## vanadium(II) oxide (Pmmn, orthorhombic)
r²SCAN results
gain of a non-collinear order over the lowest collinear one: 0.0 meV per magnetic atom
gain of a non-collinear order with the crystal held: 0.0 meV per magnetic atom
gain of a non-coplanar order over the lowest flat or collinear one: 0.0 meV per magnetic atom
gain of the lowest order found, collinear or not, over the try's own: 0.0 meV per magnetic atom
net moment per magnetic atom with spins free to turn: 0.00 μB
magnetisation with spins free to turn: 0.00 T

## TiV2Cl6 (P-31m)
r²SCAN+U+rVV10 results
gain of a non-collinear order over the lowest collinear one: 0.0 meV per magnetic atom
gain of a non-collinear order with the crystal held: 0.0 meV per magnetic atom
gain of a non-coplanar order over the lowest flat or collinear one: 0.0 meV per magnetic atom
gain of the lowest order found, collinear or not, over the try's own: 0.0 meV per magnetic atom
net moment per magnetic atom with spins free to turn: 1.33 μB
magnetisation with spins free to turn: 0.23 T